Computed values

1. In₇Sb₂ [P3̄1m, trigonal]: PET-OMat-S (machine-learned potential) c11 45.27 GPa, c12 39.54 GPa, c13 29.04 GPa, c33 53.43 GPa, c44 1.91 GPa
2. VTaNb [Imma, orthorhombic], +1.5% shear strain between [100] and [001]: SevenNet-l3i5 (machine-learned potential) (remark: without LO-TO splitting) highest Γ-point phonon frequency 283 1/cm
3. Al₂Pd [Fm3̄m, cubic], +2.4% biaxial strain in the (001) plane: MEAM (force field) cell volume per atom 16 Å^3/atom
4. Sn₂ZrS₂Se₄ [C2/m, monoclinic]: r2SCAN+rVV10 lowest q = 0 optical phonon frequency ν_opt (minus sign if imaginary) 31.72 1/cm
5. Ag₃H₂F [Immm, orthorhombic], at 1.5 GPa: DFT (r2SCAN) (remark: without LO-TO splitting) highest Γ-point phonon frequency 837 1/cm
6. AsP₅ [Cm, monoclinic]: r2SCAN+D3(BJ) cell length a 10.69 Å, b-axis lattice constant 3.345 Å, unit-cell edge length c 8.057 Å, crystal density 3.113 g/cm^3, mean nearest-neighbour distance 2.251 Å, angle between the a and c axes of the conventional cell 121.7 degrees
7. ScBrI₂ [P2₁/m, monoclinic]: r2SCAN+D3(BJ) orientationally averaged effective hole mass (harmonic average) 0.531 m_e
8. HgGaBr4 [P-1], at 3 GPa: DFT (r2SCAN) computed minimum direct band gap 2.770 eV
9. CaPbTi2O6 [Pmm2]: HSE06+BSE binding energy of the lowest Q = 0 exciton 0.443 eV, index of refraction at 589 nm (excitons included) 2.317
10. Sc₂SbAsO₆ [R3m, rhombohedral], +1.6% biaxial strain in the (10-10) plane, other dimensions held: HSE06+BSE binding energy of the lowest Q = 0 exciton 0.643 eV, lowest bright exciton energy 4.708 eV, index of refraction at 589 nm (excitons included) 2.182
11. NbCoNiAl [F-43m], +1% uniaxial strain along [111]: DFT (r2SCAN) lowest q = 0 optical phonon frequency ν_opt (minus sign if imaginary) 171.1 1/cm
12. Al2MoNi [Cmmm]: DFT (r2SCAN) near-Fermi-level density of states (DOS, window half-width ≈ 0.4 eV) 0.536 states/eV per atom, Γ-point frequency of the computational cell's topmost phonon branch 351.1 1/cm